Task: estimate the r²SCAN result for an O atom (bonded to 1 Ga and 2 Zn at 1.83 to 1.95 Å) in amorphous InGaZnO4 of low density (5.24 g/cm³) (defect-free, quenched sample 4) (remark: such values missed their lab check; a learned potential made the glass).
Answer: ¹⁷O QCC (C_Q) 5.08 MHz and η (EFG) 0.14